Calculated properties

Crystal, Case, Functional, Remark, ²⁹Si a_iso [MHz], Silicon-29 dipolar hyperfine coupling constant (A∥ − A_iso)/2 [MHz]
diamond cubic silicon, "substitutional Co atom, charge 0, spin 1/2, about C3v symmetry, nucleus: Si with 4 Si at 2.34 to 2.36 Å, 3.91 Å from the atom with the most spin, mean of 3 alike", PBEsol on HSE06 geometries, not fully relaxed; another electronic state than HSE06's; may be spin-contaminated; the isotropic part lacks core polarization, -23.6, -3.76